{"formula": "InS (indium monosulfide)", "case": "2D form", "xc": "HSE03", "CBM depth below vacuum [eV]": 4.21}